[Stillinger-Weber (force field)] ordered CdSe0.125Te0.875 [R3m]: elastic constant C44 = 19.10 GPa, Hill-averaged Poisson ratio = 0.294, longitudinal sound speed in the polycrystalline material = 3.499 km s⁻¹, transverse wave speed cT in a polycrystalline solid = 1.889 km s⁻¹, Debye temperature from elastic constants = 195.4 K
[SevenNet-l3i5 (machine-learned potential)] CoPt2Pd2 [I4/mmm]: elastic constant C44 = 92.47 GPa, Hill-averaged Poisson ratio = 0.355, longitudinal sound speed in the polycrystalline material = 4.459 km s⁻¹, transverse wave speed cT in a polycrystalline solid = 2.112 km s⁻¹, Debye temperature from elastic constants = 289.9 K
[PET-OMat-S (machine-learned potential)] C14 Nb2Co3Si: elastic constant C44 = 88.96 GPa, Hill-averaged Poisson ratio = 0.273, longitudinal sound speed in the polycrystalline material = 6.446 km s⁻¹, transverse wave speed cT in a polycrystalline solid = 3.604 km s⁻¹, Debye temperature from elastic constants = 509.9 K
[PET-OMat-S (machine-learned potential)] CrBO4 [I-4]: elastic constant C44 = 27.33 GPa, Hill-averaged Poisson ratio = 0.172, longitudinal sound speed in the polycrystalline material = 5.103 km s⁻¹, transverse wave speed cT in a polycrystalline solid = 3.210 km s⁻¹, Debye temperature from elastic constants = 445.1 K
[MACE-MPA-0 (machine-learned potential)] MnLa2C2 [I4/mmm]: elastic constant C44 = 48.07 GPa, Hill-averaged Poisson ratio = 0.250, longitudinal sound speed in the polycrystalline material = 4.787 km s⁻¹, transverse wave speed cT in a polycrystalline solid = 2.763 km s⁻¹, Debye temperature from elastic constants = 337.0 K
[PET-OMat-S (machine-learned potential)] Zn6S2SeTe3 [P3m1]: elastic constant C44 = 20.32 GPa, Hill-averaged Poisson ratio = 0.294, longitudinal sound speed in the polycrystalline material = 4.027 km s⁻¹, transverse wave speed cT in a polycrystalline solid = 2.174 km s⁻¹, Debye temperature from elastic constants = 245.8 K
[PET-OMat-S (machine-learned potential)] V3Re2Al [P4/mmm]: elastic constant C44 = 108.6 GPa, Hill-averaged Poisson ratio = 0.297, longitudinal sound speed in the polycrystalline material = 5.640 km s⁻¹, transverse wave speed cT in a polycrystalline solid = 3.032 km s⁻¹, Debye temperature from elastic constants = 417.2 K
[SevenNet-l3i5 (machine-learned potential)] FeCo3 [I4/mmm]: elastic constant C44 = 145.1 GPa, Hill-averaged Poisson ratio = 0.304
[PET-OMat-S (machine-learned potential)] ScTiCu4 [P4/mmm]: elastic constant C44 = 66.61 GPa, Hill-averaged Poisson ratio = 0.321
[MACE-MPA-0 (machine-learned potential)] Mg4Pt2GaGe [P-6m2]: elastic constant C44 = 42.96 GPa, Hill-averaged Poisson ratio = 0.281, longitudinal sound speed in the polycrystalline material = 4.503 km s⁻¹, transverse wave speed cT in a polycrystalline solid = 2.486 km s⁻¹, Debye temperature from elastic constants = 315.3 K
[PET-OMAD-S (machine-learned potential)] In2ZrC [P63/mmc] (remark: doubtful: it relaxed to a cell whose proportions differ from the given one's by over 8%): elastic constant C44 = 52.48 GPa, Hill-averaged Poisson ratio = 0.302, longitudinal sound speed in the polycrystalline material = 4.718 km s⁻¹, transverse wave speed cT in a polycrystalline solid = 2.511 km s⁻¹, Debye temperature from elastic constants = 316.5 K
[SevenNet-l3i5 (machine-learned potential)] Fe3PtNi2 [P3m1]: elastic constant C44 = 42.02 GPa, Hill-averaged Poisson ratio = 0.362, longitudinal sound speed in the polycrystalline material = 4.985 km s⁻¹, transverse wave speed cT in a polycrystalline solid = 2.319 km s⁻¹, Debye temperature from elastic constants = 344.2 K
[PET-MAD-S 1.6 (machine-learned potential)] CdBeTiSe4 [I-4]: elastic constant C44 = 22.42 GPa, Hill-averaged Poisson ratio = 0.297, longitudinal sound speed in the polycrystalline material = 3.496 km s⁻¹, transverse wave speed cT in a polycrystalline solid = 1.879 km s⁻¹, Debye temperature from elastic constants = 212.4 K
[EAM (force field)] MgZrAu [P4/nmm]: elastic constant C44 = 46.49 GPa, Hill-averaged Poisson ratio = 0.391, longitudinal sound speed in the polycrystalline material = 3.402 km s⁻¹, transverse wave speed cT in a polycrystalline solid = 1.441 km s⁻¹, Debye temperature from elastic constants = 175.2 K
[optB86b-vdW] MgZrIrIn [F-43m]: elastic constant C44 = 93.51 GPa, Hill-averaged Poisson ratio = 0.340, longitudinal sound speed in the polycrystalline material = 4.541 km s⁻¹, transverse wave speed cT in a polycrystalline solid = 2.236 km s⁻¹, Debye temperature from elastic constants = 285.7 K
[DFT-HSE06] Rb2NiCl5 [I4mm]: elastic constant C44 = 6.55 GPa, largest local magnetic moment (spin contribution) = 0.963 μB, Hill-averaged Poisson ratio = 0.285, longitudinal sound speed in the polycrystalline material = 2.635 km s⁻¹, transverse wave speed cT in a polycrystalline solid = 1.444 km s⁻¹, Debye temperature from elastic constants = 152.7 K
[MACE-MPA-0 (machine-learned potential)] Co2NiAg3 [P3m1]: elastic constant C44 = 29.87 GPa, Hill-averaged Poisson ratio = 0.347, longitudinal sound speed in the polycrystalline material = 4.360 km s⁻¹, transverse wave speed cT in a polycrystalline solid = 2.109 km s⁻¹, Debye temperature from elastic constants = 288.2 K
[SevenNet-0 (machine-learned potential)] CsScZnF6 [P312]: elastic constant C44 = 9.14 GPa, Hill-averaged Poisson ratio = 0.328, longitudinal sound speed in the polycrystalline material = 3.531 km s⁻¹, transverse wave speed cT in a polycrystalline solid = 1.788 km s⁻¹, Debye temperature from elastic constants = 221.8 K
[MACE-MPA-0 (machine-learned potential)] Ga4N2AsSb [P3m1]: elastic constant C44 = 10.13 GPa, Hill-averaged Poisson ratio = 0.334, longitudinal sound speed in the polycrystalline material = 3.586 km s⁻¹, transverse wave speed cT in a polycrystalline solid = 1.792 km s⁻¹, Debye temperature from elastic constants = 227.6 K
[MACE-MPA-0 (machine-learned potential)] Co3AgCu2 [P3m1]: elastic constant C44 = 49.51 GPa, Hill-averaged Poisson ratio = 0.312, longitudinal sound speed in the polycrystalline material = 4.993 km s⁻¹, transverse wave speed cT in a polycrystalline solid = 2.610 km s⁻¹, Debye temperature from elastic constants = 373.3 K
[PET-OMat-S (machine-learned potential)] IrPtNi2Al4 [R-3m]: elastic constant C44 = 35.49 GPa, Hill-averaged Poisson ratio = 0.402, longitudinal sound speed in the polycrystalline material = 4.871 km s⁻¹, transverse wave speed cT in a polycrystalline solid = 1.970 km s⁻¹, Debye temperature from elastic constants = 280.5 K
[MACE-MPA-0 (machine-learned potential)] ordered Hf0.5Zr0.5PtPd2 [P4/mmm]: elastic constant C44 = 104.7 GPa, Hill-averaged Poisson ratio = 0.302, longitudinal sound speed in the polycrystalline material = 5.002 km s⁻¹, transverse wave speed cT in a polycrystalline solid = 2.665 km s⁻¹, Debye temperature from elastic constants = 349.3 K
[DFT-r2SCAN] Co2CuAl4 [I4/mmm]: elastic constant C44 = 71.02 GPa, Hill-averaged Poisson ratio = 0.268, longitudinal sound speed in the polycrystalline material = 6.385 km s⁻¹, transverse wave speed cT in a polycrystalline solid = 3.596 km s⁻¹, Debye temperature from elastic constants = 503.2 K
[EAM (force field)] Co3Cu2 [R-3m]: elastic constant C44 = 48.73 GPa, Hill-averaged Poisson ratio = 0.325, longitudinal sound speed in the polycrystalline material = 5.041 km s⁻¹, transverse wave speed cT in a polycrystalline solid = 2.567 km s⁻¹, Debye temperature from elastic constants = 380.2 K
[DFT-PBEsol] Hg5ZnS2Te4 [P3m1], on the lattice of Cd5ZnS2Te4: elastic constant C44 = 12.22 GPa, Hill-averaged Poisson ratio = 0.370, longitudinal sound speed in the polycrystalline material = 3.027 km s⁻¹, transverse wave speed cT in a polycrystalline solid = 1.374 km s⁻¹, Debye temperature from elastic constants = 148.7 K
[PET-OMat-S (machine-learned potential)] Y2Al3BN6 [R3]: elastic constant C44 = 25.96 GPa, Hill-averaged Poisson ratio = 0.350, longitudinal sound speed in the polycrystalline material = 7.009 km s⁻¹, transverse wave speed cT in a polycrystalline solid = 3.364 km s⁻¹, Debye temperature from elastic constants = 480.2 K
[SevenNet-0 (machine-learned potential)] TaW2 [P63/mmc]: elastic constant C44 = 33.83 GPa, Hill-averaged Poisson ratio = 0.415, longitudinal sound speed in the polycrystalline material = 4.205 km s⁻¹, transverse wave speed cT in a polycrystalline solid = 1.600 km s⁻¹, Debye temperature from elastic constants = 208.4 K
[MACE-MPA-0 (machine-learned potential)] Sr6AgIn [I4/mmm]: elastic constant C44 = 12.03 GPa, Hill-averaged Poisson ratio = 0.265, longitudinal sound speed in the polycrystalline material = 2.915 km s⁻¹, transverse wave speed cT in a polycrystalline solid = 1.649 km s⁻¹, Debye temperature from elastic constants = 155.3 K
[MACE-MPA-0 (machine-learned potential)] Mn3MoO6 [R-3]: elastic constant C44 = 47.88 GPa, Hill-averaged Poisson ratio = 0.344, longitudinal sound speed in the polycrystalline material = 6.394 km s⁻¹, transverse wave speed cT in a polycrystalline solid = 3.119 km s⁻¹, Debye temperature from elastic constants = 448.2 K
[DFT-PBEsol] ZrMo3 [Fm-3m]: elastic constant C44 = 56.27 GPa, Hill-averaged Poisson ratio = 0.347, longitudinal sound speed in the polycrystalline material = 5.784 km s⁻¹, transverse wave speed cT in a polycrystalline solid = 2.799 km s⁻¹, Debye temperature from elastic constants = 368.5 K
[PET-OMat-S (machine-learned potential)] ZnIn2SnAs4 [I-42m]: elastic constant C44 = 35.25 GPa, Hill-averaged Poisson ratio = 0.277, longitudinal sound speed in the polycrystalline material = 4.014 km s⁻¹, transverse wave speed cT in a polycrystalline solid = 2.229 km s⁻¹, Debye temperature from elastic constants = 243.4 K
[DFT-PBEsol] Cs3Cu2I [P4/mmm]: elastic constant C44 = 2.73 GPa, Hill-averaged Poisson ratio = 0.273, longitudinal sound speed in the polycrystalline material = 2.018 km s⁻¹, transverse wave speed cT in a polycrystalline solid = 1.127 km s⁻¹, Debye temperature from elastic constants = 109.0 K